## Zn₂Cd₄Se₂TeS₃ in P1, triclinic
PET-MAD-S 1.6 (machine-learned potential) results
formation energy from the elements: -0.79 eV/atom

## HgMgTe₂ in Pmn2₁, orthorhombic
DFT-LDA results
formation energy from the elements: -0.43 eV/atom

## ZrHf₂Mg in P4mm, tetragonal
HSE results
remark: doubtful: it includes the strain energy of another functional's geometry
formation energy from the elements: 0.04 eV/atom

## HgZnSeTe in P3m1
MS-PBEl results
remark: doubtful: it includes the strain energy of another functional's geometry
formation energy from the elements: -0.33 eV/atom

## Zr₂SiGeO₈ in I-4m2, tetragonal
GGA-PBEsol results
formation energy from the elements: -2.94 eV/atom

## Cd₇S₄Te₂Se in Imm2, orthorhombic
r²SCAN results
formation energy from the elements: -0.72 eV/atom

## Ga5PAs3Sb in Imm2
SCAN+rVV10 results
formation energy from the elements: -0.30 eV/atom

## AlZnNb₄C₂ in P-6m2, hexagonal
rev-vdW-DF2 results
remark: doubtful: it includes the strain energy of another functional's geometry
formation energy from the elements: -0.50 eV/atom

## GaTi₃ in Pmmn, orthorhombic
HSE results
formation energy from the elements: -0.34 eV/atom

## Sn₄CO in P2/m, monoclinic
HSE results
formation energy from the elements: 0.30 eV/atom

## Sc2HfAg in P4/mmm
MACE-MPA-0 (machine-learned potential) results
formation energy from the elements: -0.14 eV/atom

## In₂LaNaCl₆ in R3, rhombohedral
r2SCAN+SOC results
formation energy from the elements: -1.88 eV/atom